When an undercoordinated Si site (one dangling bond, three bonds to Si) occupied by P instead of Si near the interface between a film of HfSiO4 and its Si(001) substrate (0.7 Å into the Si from interface 1, the upper (001) face of Si against HfSiO4) is calculated with r2SCAN meta-GGA (remark: one site in one model; shallow levels aren't counted), the stable charge across the gap of Si is 0.00 e.

When interstitial O near the interface of Si4O5N2 on Si(001) (0.1 Å into the amorphous Si4O5N2 from interface 1, bonded to 2 Si at charge 0, bonded to 2 Si at charge -2) is calculated with HISS (remark: one site in one model; shallow levels aren't counted), the stable charge across the gap of Si is 0.00 e.